{"compound": "triclinic Mg2Hg4Te3Se3", "space_group": "P1, triclinic", "method": "HSE06", "highest Gamma-point phonon wavenumber of the calculated cell [1/cm]": 284.2, "mixing enthalpy with respect to Imm2 MgHg2Te3 and Imm2 MgHg2Se3 [meV per atom]": 22.15}